Simulation summary

* triclinic C28H30MnN6O8S2 (space group P-1): r²SCAN+rVV10 stiffness matrix element C44 8.6 GPa, stiffness matrix element C55 5.1 GPa, stiffness matrix element C66 1.8 GPa, stiffness matrix element C14 -1.7 GPa, stiffness matrix element C15 0.8 GPa, stiffness matrix element C16 -1.2 GPa
* orthorhombic C5H9N2O8Y (space group C222_1): r²SCAN+rVV10 electron effective mass along [001] 3.1 m_0, electron effective mass along the a axis 6.7 m_0